Simulation summary

Compound; System; Method; Remark; Infrared intensity per cell, sum of the two in-plane polarizations [km/mol]
hydroxylated m-HfO2(-111) with 2.3 terminal and 2.3 bridging OH groups per nm²; "band of the torsion of OH bonded to Hf (mixed with the motion of the slab's own bonds; one mode per cell) at the reacting site before the step O-H* + SiCl4 → O-SiCl3* + HCl, 1.3 nm² surface cell"; GGA-PBEsol; "not checked against measurements; less sure, as it couples to atoms that were held; rough, from few k-points"; 200